DFT results

## YIrZn (space group Cmcm), (100) surface, 8.3 Å film
HSE06 results
work function Φ: 3.30 eV

## tetragonal BaNiGa3(100) slab (space group I4mm), 11.0 Å film
r²SCAN results
work function Φ: 3.33 eV

## tetragonal Ti2Nb(001) slab (space group I4/mmm), 4.4 Å film
r2SCAN+SOC results
work function Φ: 3.26 eV

## tetragonal Nb2Fe(100) slab (space group I4/mcm), 9.0 Å film
HSE06 results
work function Φ: 3.35 eV

## monoclinic Au2Pd3Sn2(001) slab (space group C2/m), 13.1 Å film
OFR2 results
work function Φ: 4.54 eV

## trigonal Sc2ZrN3(10-10) slab (space group P-3m1), 11.0 Å film
HSE06 results
work function Φ: 4.04 eV

## Ruddlesden-Popper Sr3Fe2O6 (space group I4/mmm), (101) surface, 11.2 Å film
r²SCAN results
remark: not the ground state
work function Φ: 3.16 eV

## hexagonal TiVMo2N4(11-20) slab (space group P-6m2), 5.6 Å film
GGA-PBEsol results
work function Φ: 3.76 eV

## tetragonal NiIn3(100) slab (space group P4_2/mnm), 13.5 Å film
HSEsol results
work function Φ: 4.28 eV

## cubic YPo(001) slab (space group Fm-3m), 15.6 Å film
HISS results
work function Φ: 3.29 eV

## tetragonal ScRu4Sn6(001) slab (space group I-42m), 4.9 Å film
LDA results
work function Φ: 4.54 eV

## orthorhombic Rh2Pt(100) slab (space group Pnma), 5.4 Å film
GGA-PBEsol results
work function Φ: 5.03 eV